Computed values

PBE gives cubic perovskite potassium nickel trifluoride (-1.5% biaxial strain in the (001) plane) a crystallographic density D$_x$ of 3.921 g/cm3, a mean nearest-neighbour distance of 2.175 Å, a minimum distance from K to its nearest neighbors of 2.827 Å, a largest K–ligand distance in the first coordination shell of 2.863 Å and a strain perpendicular to the (001) plane of 0.987 %. When unstrained KNiF3 (perovskite, Pm-3m) is measured, the density is 3.99 g/cm³.
rigid-ion Morse (force field) gives ordered Mg$_{0.5}$Zn$_{0.5}$O in P3m1 (+1.5% shear strain between [1-100] and [11-20]) (remark: without LO-TO splitting) a highest Γ-point phonon frequency of 637 cm⁻¹.
MS2 predicts that FeCaOS in Cmc2$_1$ has a maximum site-projected spin moment of 3.226 μB.
PBEsol predicts that ordered CdSe$_{0.5}$Te$_{0.5}$ in P4/mmm has a near-Fermi-level density of states (DOS, window half-width ≈ 0.2 eV) of 0.362 states/eV per atom and a mean Fermi velocity ⟨v$_F$⟩ of 4.869 10⁵ m/s.